First-principles data

Compound & Space group & Case & Theory & Remark & Result \\
\hline
GaN (gallium mononitride) & P63mc & Cr replacing Ga at a screw-type threading dislocation with a c-type Burgers vector, screw dislocation, b = [0001], line parallel to b, lowest-energy core configuration found, 1 defect per 10.4 Å of dislocation length & r2SCAN & this method missed its lab check in Si; an electronic state is unsure & binding energy to the dislocation in charge state +1 (positive = attractive) 1.08 eV; binding energy to the dislocation in charge state 0 (positive = attractive) 1.39 eV \\
Si (elemental silicon) & Fd-3m & In substituting for Si at the Lomer dislocation, Burgers vector 1/2⟨110⟩, line along ⟨110⟩, glide plane (001), core structure: 5/7 ring, one defect per 15.4 Å of line & r2SCAN & this method missed its lab check; the crystal between the cell's cores is strongly sheared & binding energy to the dislocation in charge state -1 (positive = attractive) 1.50 eV \\
Mo (molybdenum) & Im-3m & substitutional Zr (Mo site) at the 1/2⟨111⟩ dislocation of edge character, b = 1/2⟨111⟩, ξ ∥ ⟨112⟩, (110) glide plane, defect repeated periodically every 7.7 Å along the line & r2SCAN on PBEsol geometries & this method missed its lab check in other metals & binding energy to the dislocation (positive = attractive) 1.03 eV \\
GaAs (gallium monoarsenide) & F-43m & silicon on the arsenic sublattice at the As-core 90° Shockley partial dislocation, Burgers vector 1/6⟨112⟩, line along ⟨110⟩, glide plane (111), core structure: glide set, with the double-period reconstruction, one defect per 16.0 Å of line & r2SCAN & this method missed its lab check in Si; includes the potential of a charged line, which depends on the cell & defect–dislocation binding energy at E_F = E_V + 0.2 eV, positive for attraction 0.89 eV; defect–dislocation binding energy at E_F = E_V + 0.82 eV, positive for attraction 0.89 eV \\
W (wolfram) & Im-3m & interstitial fluorine at an edge dislocation with Burgers vector along ⟨100⟩, b = ⟨100⟩, ξ ∥ ⟨011⟩, (011) glide plane, defect repeated periodically every 8.9 Å along the line & RPBE on PBEsol geometries & the same calculation in r2SCAN missed its lab check & binding energy to the dislocation (positive = attractive) 4.88 eV \\
SiC (carborundum) & P63mc & Si-site Cu impurity at the basal 90° Shockley partial dislocation with C core, 4H polytype, Burgers vector 1/3⟨1-100⟩, line along ⟨11-20⟩, glide plane (0001), core structure: glide set, with the double-period reconstruction, one defect per 12.3 Å of line & r2SCAN & this method missed its lab check in Si & defect–dislocation binding energy at E_F = E_V + 0.48 eV, positive for attraction 1.56 eV; defect–dislocation binding energy at E_F = E_V + 2.4 eV, positive for attraction 1.14 eV \\
Rh (metallic rhodium) & Fm-3m & Bi solute substituting for Rh at the 60° dislocation with Burgers vector 1/2⟨110⟩, b = 1/2⟨110⟩, ξ ∥ ⟨110⟩, (111) glide plane, defect repeated periodically every 8.0 Å along the line & PBEsol & the same calculation in r2SCAN missed its lab check in other metals & binding energy to the dislocation (positive = attractive) 1.01 eV \\
Ge (germanium) & Fd-3m & substitutional P on the Ge site at a perfect screw dislocation, Burgers vector 1/2⟨110⟩, line along ⟨110⟩, core structure: glide set, reconstructed with a double period, one defect per 16.1 Å of line & HSE06 on r2SCAN geometries & the same calculation in r2SCAN missed its lab check in Si; the clean core has a lower form, which was corrected for; an electronic state is unsure & binding energy to the dislocation in charge state +1 (positive = attractive) 0.19 eV \\
Ir (iridium) & Fm-3m & substitutional Pt (Ir site) at the 1/2⟨110⟩ dislocation of edge character, b = 1/2⟨110⟩, ξ ∥ ⟨112⟩, (111) glide plane, defect repeated periodically every 9.4 Å along the line & r2SCAN on PBEsol geometries & this method missed its lab check in other metals & binding energy to the dislocation (positive = attractive) 0.39 eV \\